Simulation summary

Task: estimate the r²SCAN result for Ru-99 Moessbauer spectrometry of Ca3O6Ru (space group P21/c).
Answer: isomer shift against Ru metal (Ru) 0.33 mm/s, quadrupole coupling (Ru) -0.56 mm/s, field gradient Vzz (Ru) -7.29 ×10²¹ V/m² and field gradient's asymmetry (Ru) 0.32

Task: estimate the r²SCAN result for Ru-99 Moessbauer spectrometry of MoP2Ru (space group P63/mmc).
Answer: isomer shift against Ru metal (Ru) -0.52 mm/s, quadrupole coupling (Ru) 0.11 mm/s, field gradient Vzz (Ru) 1.45 ×10²¹ V/m² and field gradient's asymmetry (Ru) 0.00

Task: estimate the r²SCAN result for Ru-99 Moessbauer spectrometry of CoMnRuSb (space group F-43m).
Answer: isomer shift against Ru metal (Ru) -0.50 mm/s and quadrupole coupling (Ru) 0.00 mm/s

Task: estimate the r²SCAN result for the 99Ru Mössbauer spectrum of NaAgRuF6 (space group P-31c).
Answer: isomer shift against Ru metal (Ru) -0.37 mm/s, quadrupole coupling (Ru) 1.90 mm/s, field gradient Vzz (Ru) 24.6 ×10²¹ V/m² and field gradient's asymmetry (Ru) 0.11

Q: What does r²SCAN give for Ru-99 Moessbauer spectrometry of Ru2TiY (space group P4/mmm)?
A: The isomer shift against Ru metal (Ru) is -0.07 mm/s, the quadrupole coupling (Ru) is 0.16 mm/s, the field gradient Vzz (Ru) is 2.07 ×10²¹ V/m² and the field gradient's asymmetry (Ru) is 0.00.

Task: estimate the r²SCAN result for the 99Ru Mössbauer spectrum of SrRuGa3 (space group C2/m).
Answer: isomer shift against Ru metal (Ru) -0.43 mm/s, quadrupole coupling (Ru) 0.12 mm/s, field gradient Vzz (Ru) 1.56 ×10²¹ V/m² and field gradient's asymmetry (Ru) 0.27

Q: What does r²SCAN give for Ru-99 Moessbauer spectrometry of La3Ni3Ru (space group C2/m)?
A: The isomer shift against Ru metal (Ru) is 0.20 mm/s, the quadrupole coupling (Ru) is -0.09 mm/s, the field gradient Vzz (Ru) is -1.17 ×10²¹ V/m² and the field gradient's asymmetry (Ru) is 0.43.

Q: What does r²SCAN give for the 99Ru Mössbauer spectrum of VFeRuZn (space group F-43m)?
A: The isomer shift against Ru metal (Ru) is -0.11 mm/s, the quadrupole coupling (Ru) is -0.12 mm/s, the field gradient Vzz (Ru) is -1.57 ×10²¹ V/m² and the field gradient's asymmetry (Ru) is 0.00.

Q: What does r²SCAN give for Ru-99 Moessbauer spectrometry of AlCuRu2Sc4 (space group R-3m)?
A: The isomer shift against Ru metal (Ru) is 0.09 mm/s and the quadrupole coupling (Ru) is 0.02 mm/s.

Task: estimate the r²SCAN result for Ru-99 Moessbauer spectrometry of GaRuY2 (space group P4/mmm).
Answer: isomer shift against Ru metal (Ru) -0.14 mm/s, quadrupole coupling (Ru) 0.33 mm/s, field gradient Vzz (Ru) 4.24 ×10²¹ V/m² and field gradient's asymmetry (Ru) 0.00

Q: What does r²SCAN give for the 99Ru Mössbauer spectrum of PrRu2P2 (space group I4/mmm)?
A: The isomer shift against Ru metal (Ru) is -0.42 mm/s, the quadrupole coupling (Ru) is 0.23 mm/s, the field gradient Vzz (Ru) is 2.98 ×10²¹ V/m² and the field gradient's asymmetry (Ru) is 0.00.

Q: What does r²SCAN give for Ru-99 Moessbauer spectrometry of Mn3RuSc2 (space group C2/m)?
A: The isomer shift against Ru metal (Ru) is 0.08 mm/s, the quadrupole coupling (Ru) is -0.45 mm/s, the field gradient Vzz (Ru) is -5.86 ×10²¹ V/m² and the field gradient's asymmetry (Ru) is 0.79.

Task: estimate the r²SCAN result for the 99Ru Mössbauer spectrum of Zr3Ru2Zn (space group P4/mmm).
Answer: isomer shift against Ru metal (Ru) 0.00 mm/s, quadrupole coupling (Ru) -0.07 mm/s, field gradient Vzz (Ru) -0.93 ×10²¹ V/m² and field gradient's asymmetry (Ru) 0.00

Q: What does r²SCAN give for the 99Ru Mössbauer spectrum of RbNaRuO4 (space group P21/m)?
A: The isomer shift against Ru metal (Ru) is 0.47 mm/s, the quadrupole coupling (Ru) is -0.19 mm/s, the field gradient Vzz (Ru) is -2.44 ×10²¹ V/m² and the field gradient's asymmetry (Ru) is 0.79.

Q: What does r²SCAN give for Ru-99 Moessbauer spectrometry of CRu2SiTh (space group Cmcm)?
A: The isomer shift against Ru metal (Ru) is -0.15 mm/s, the quadrupole coupling (Ru) is -0.41 mm/s, the field gradient Vzz (Ru) is -5.27 ×10²¹ V/m² and the field gradient's asymmetry (Ru) is 0.54.

Task: estimate the r²SCAN result for the 99Ru Mössbauer spectrum of TcRu3 (space group P63/mmc).
Answer: isomer shift against Ru metal (Ru) 0.05 mm/s, quadrupole coupling (Ru) -0.17 mm/s, field gradient Vzz (Ru) -2.24 ×10²¹ V/m² and field gradient's asymmetry (Ru) 0.13

Task: estimate the r²SCAN result for Ru-99 Moessbauer spectrometry of NaO6RuSr3 (space group R-3c).
Answer: isomer shift against Ru metal (Ru) 0.06 mm/s, quadrupole coupling (Ru) 0.00 mm/s, field gradient Vzz (Ru) -0.061 ×10²¹ V/m² and field gradient's asymmetry (Ru) 0.00

Task: estimate the r²SCAN result for Ru-99 Moessbauer spectrometry of MgO6Rh2Ru (space group R3).
Answer: isomer shift against Ru metal (Ru) -0.33 mm/s, quadrupole coupling (Ru) 1.38 mm/s, field gradient Vzz (Ru) 17.8 ×10²¹ V/m² and field gradient's asymmetry (Ru) 0.17

Task: estimate the r²SCAN result for Ru-99 Moessbauer spectrometry of B2CoLaRu (space group I-4m2).
Answer: isomer shift against Ru metal (Ru) 0.07 mm/s, quadrupole coupling (Ru) 1.12 mm/s, field gradient Vzz (Ru) 14.5 ×10²¹ V/m² and field gradient's asymmetry (Ru) 0.00

Q: What does r²SCAN give for Ru-99 Moessbauer spectrometry of MnNb2Ru3 (space group P63/mmc)?
A: The isomer shift against Ru metal (Ru) is 0.19 mm/s, the quadrupole coupling (Ru) is -0.29 mm/s and the field gradient Vzz (Ru) is -3.81 ×10²¹ V/m².

Q: What does r²SCAN give for the 99Ru Mössbauer spectrum of Y5RuAu4 (space group P4/mmm)?
A: The isomer shift against Ru metal (Ru) is -0.18 mm/s, the quadrupole coupling (Ru) is 0.16 mm/s, the field gradient Vzz (Ru) is 2.02 ×10²¹ V/m² and the field gradient's asymmetry (Ru) is 0.00.

Q: What does r²SCAN give for Ru-99 Moessbauer spectrometry of Ba3DyO9Ru2 (space group P63/mmc)?
A: The isomer shift against Ru metal (Ru) is -0.06 mm/s, the quadrupole coupling (Ru) is -0.74 mm/s, the field gradient Vzz (Ru) is -9.58 ×10²¹ V/m² and the field gradient's asymmetry (Ru) is 0.00.

Task: estimate the r²SCAN result for Ru-99 Moessbauer spectrometry of Ru2Y4Zn (space group R-3m).
Answer: isomer shift against Ru metal (Ru) 0.19 mm/s, quadrupole coupling (Ru) 0.02 mm/s, field gradient Vzz (Ru) 0.22 ×10²¹ V/m² and field gradient's asymmetry (Ru) 0.00

Task: estimate the r²SCAN result for Ru-99 Moessbauer spectrometry of Rh2RuTi3 (space group P4/mmm).
Answer: isomer shift against Ru metal (Ru) 0.02 mm/s, quadrupole coupling (Ru) -0.01 mm/s, field gradient Vzz (Ru) -0.115 ×10²¹ V/m² and field gradient's asymmetry (Ru) 0.00

Task: estimate the r²SCAN result for Ru-99 Moessbauer spectrometry of Cr2RhRu (space group Cm).
Answer: isomer shift against Ru metal (Ru) 0.03 mm/s, quadrupole coupling (Ru) -0.06 mm/s, field gradient Vzz (Ru) -0.72 ×10²¹ V/m² and field gradient's asymmetry (Ru) 0.48

Task: estimate the r²SCAN result for the 99Ru Mössbauer spectrum of ErRuGe (space group Pnma).
Answer: isomer shift against Ru metal (Ru) -0.35 mm/s, quadrupole coupling (Ru) 0.45 mm/s, field gradient Vzz (Ru) 5.87 ×10²¹ V/m² and field gradient's asymmetry (Ru) 0.22

Task: estimate the r²SCAN result for the 99Ru Mössbauer spectrum of ScNiRuAl (space group Pmmm).
Answer: isomer shift against Ru metal (Ru) -0.30 mm/s, quadrupole coupling (Ru) 0.67 mm/s, field gradient Vzz (Ru) 8.69 ×10²¹ V/m² and field gradient's asymmetry (Ru) 0.22

Task: estimate the r²SCAN result for Ru-99 Moessbauer spectrometry of B4RuYb (space group Pbam).
Answer: isomer shift against Ru metal (Ru) -0.18 mm/s, quadrupole coupling (Ru) 0.31 mm/s, field gradient Vzz (Ru) 4.00 ×10²¹ V/m² and field gradient's asymmetry (Ru) 0.31

Task: estimate the r²SCAN result for the 99Ru Mössbauer spectrum of CaCu3Ru4O12 (space group Im-3).
Answer: isomer shift against Ru metal (Ru) -0.35 mm/s, quadrupole coupling (Ru) 0.05 mm/s, field gradient Vzz (Ru) 0.60 ×10²¹ V/m² and field gradient's asymmetry (Ru) 0.00

Task: estimate the r²SCAN result for Ru-99 Moessbauer spectrometry of CuRu2Y4 (space group R-3m).
Answer: isomer shift against Ru metal (Ru) 0.23 mm/s, quadrupole coupling (Ru) -0.01 mm/s, field gradient Vzz (Ru) -0.071 ×10²¹ V/m² and field gradient's asymmetry (Ru) 0.00

Task: estimate the r²SCAN result for Ru-99 Moessbauer spectrometry of Co2RuY2 (space group C2/c).
Answer: isomer shift against Ru metal (Ru) 0.08 mm/s, quadrupole coupling (Ru) -0.26 mm/s, field gradient Vzz (Ru) -3.31 ×10²¹ V/m² and field gradient's asymmetry (Ru) 0.57

Task: estimate the r²SCAN result for Ru-99 Moessbauer spectrometry of La2Mg2Ru (space group I4/mmm).
Answer: isomer shift against Ru metal (Ru) 0.03 mm/s, quadrupole coupling (Ru) 0.30 mm/s, field gradient Vzz (Ru) 3.91 ×10²¹ V/m² and field gradient's asymmetry (Ru) 0.00